{"formula": "a-SiCN:H with 39 at.% H (modeled as Si₃₆N₂₂C₂₈H₅₄)", "case": "reaction Si-C + H2S → Si-SH + H-C of one molecule with one Si-C bond, at a typical Si–C linkage of 1.84 Å, target Si bonded to 2 N and 2 C, leaving C to 2 H and 2 Si, with Si–C–X angles of 106°, 113° and 114°", "xc": "transition-state theory on r2SCAN+rVV10", "remark": "not checked against measurements; the glass is a bond-switching model; no tunnelling or back reaction", "log10 of the prefactor in s⁻¹ (including the zero-point term, 25 °C)": 13.8, "log10 of the rate constant in s⁻¹ (once the molecule is beside the bond, 400 °C)": 3.3, "log10 of the rate per bond in s⁻¹ (in equilibrium with the gas at 1 bar, 400 °C)": -10.7, "log10 of the prefactor in s⁻¹ (including the zero-point term, 400 °C)": 13.2, "log10 of the rate constant in s⁻¹ (once the molecule is beside the bond, 900 °C)": 7.3, "log10 of the rate per bond in s⁻¹ (in equilibrium with the gas at 1 bar, 900 °C)": -3.9}